tetragonal HfZrNi intermetallic (P4_2/mcm, tetragonal)
functional: DFT-PBE
modulus of rigidity: 21 GPa
elastic modulus (E): 59 GPa

rhombohedral BC6 (R-3m, rhombohedral)
functional: DFT (r2SCAN)
modulus of rigidity: 351 GPa
elastic modulus (E): 811 GPa